Computed values

| Compound | Space group | Functional | Hole mass (harmonic mean over directions) [m_e] |
|---|---|---|---|
| Sr3PCl3 | Pm-3m | TASK | 0.544 |